Computed values

Al1 Cu1 Se4 Si1 [I4̄, tetragonal] was studied in HSE, where its formation energy equals -0.67 eV/atom.
Within RPA@PBEsol, MnFePdGa [F-43m] (remark: doubtful: it includes the strain energy of another functional's geometry) is found to have a formation energy of -0.24 eV/atom.
intermetallic IrPt [Pmma, orthorhombic] was studied in r2SCAN-L, where its formation energy equals 0.18 eV/atom.
C2 N2 Pb1 S2 [C2/c, monoclinic] was studied in WC (remark: doubtful: it includes the strain energy of another functional's geometry), where its formation energy equals 0.14 eV/atom. Experiment gives it a formation enthalpy of 27.5 kcal/mol, or 0.17 eV/atom (298 K).
intermetallic Ti₃Ni₂Au₃ [P6̄2m, hexagonal] was studied in r²SCAN, where its formation energy equals -0.46 eV/atom.
Within r2SCAN+D3(BJ), Y₂HfN (yttrium hafnium nitride) [Immm, orthorhombic] is found to have a formation energy of -0.97 eV/atom.
K3RbAg2Sb2 [Pm] was studied in r²SCAN, where its formation energy equals -0.50 eV/atom.
Na6 O1 Te2 [P3̄m1, trigonal] was studied in GGA-PBEsol, where its formation energy equals -1.01 eV/atom.
BaInAs (barium indium arsenide) [P3m1, trigonal] was studied in HSE (remark: doubtful: it includes the strain energy of another functional's geometry), where its formation energy equals -0.84 eV/atom.
Within r²SCAN, intermetallic MgHfGa₆ [P4/mmm, tetragonal] is found to have a formation energy of -0.19 eV/atom.
CoPtBr₆ (cobalt platinum bromide) [R3̄, rhombohedral] was studied in PET-OMat-S (machine-learned potential), where its formation energy equals -0.36 eV/atom.
Within DFT-LDA, As1 In1 S1 [P2₁/m, monoclinic] is found to have a formation energy of -0.40 eV/atom.
Al6SbAs5 [Cm] was studied in GGA-PBEsol, where its formation energy equals -0.13 eV/atom.
Within HSE, Ca₂ScNbO₆ (calcium scandium niobium oxide) [Fm3̄m, cubic] is found to have a formation energy of -3.12 eV/atom.
Within r²SCAN, I1 Li6 O5 P1 [F4̄3m, cubic] is found to have a formation energy of -2.32 eV/atom.
Within HSE, Ca2PtAu [P4/mmm] is found to have a formation energy of -0.82 eV/atom.
Within r²SCAN, ordered SrMgAuSi₁.₅Ge₀.₅ [C2, monoclinic] is found to have a formation energy of -0.54 eV/atom.
Within HSE, ordered CsVBr₂.₅Cl₀.₅ [Amm2, orthorhombic] (remark: not the ground state) is found to have a formation energy of -1.84 eV/atom.
MgGa2SnN4 [Pmm2] was studied in r²SCAN, where its formation energy equals -0.49 eV/atom.
Within HSE, Ge1 Si3 V3 W1 [Pm, monoclinic] (remark: doubtful: it includes the strain energy of another functional's geometry) is found to have a formation energy of -0.22 eV/atom.
intermetallic Y₃Hg₂Ga [P4/mmm, tetragonal] was studied in PET-OMat-S (machine-learned potential), where its formation energy equals -0.55 eV/atom.
intermetallic Ca₂AuSn [P4/mmm, tetragonal] was studied in BLYP (remark: doubtful: it includes the strain energy of another functional's geometry), where its formation energy equals -0.78 eV/atom.
Rb₂AuCuSe₂ (rubidium gold copper selenide) [C2/m, monoclinic] was studied in r2SCAN+D3(BJ)-ATM+SOC, where its formation energy equals -0.82 eV/atom.
Y₂SnS (yttrium tin sulfide) [R3̄m, rhombohedral] was studied in DFT-LDA, where its formation energy equals -1.52 eV/atom.
Within HSE, intermetallic Ti₂WAl₉ [Fmmm, orthorhombic] (remark: doubtful: it includes the strain energy of another functional's geometry) is found to have a formation energy of -0.38 eV/atom.
intermetallic Sc₄Mn₅RuSn₂ [C2/m, monoclinic] was studied in r²SCAN, where its formation energy equals -0.24 eV/atom.
intermetallic Zr₂GaBi₃ [P4̄m2, tetragonal] was studied in r2SCAN+rVV10, where its formation energy equals -0.42 eV/atom.
Within mBEEF, RbAlIn₂Cl₆ (rubidium aluminum indium chloride) [R3, rhombohedral] (remark: doubtful: it includes the strain energy of another functional's geometry) is found to have a formation energy of -1.50 eV/atom.
LaInCu₂O₄ (lanthanum indium copper oxide) [P3̄m1, trigonal] was studied in HSE, where its formation energy equals -1.77 eV/atom.
Within HSE, Br2 I1 Li1 [P6₃/mmc, hexagonal] is found to have a formation energy of -0.91 eV/atom.
Ga3Sb3Te4Se2 [P-1] was studied in DFT-LDA (remark: doubtful: it includes the strain energy of another functional's geometry), where its formation energy equals -0.16 eV/atom.
ordered Mg₀.₂₅Cd₀.₇₅Te [Amm2, orthorhombic] was studied in GGA-PBEsol, where its formation energy equals -0.49 eV/atom.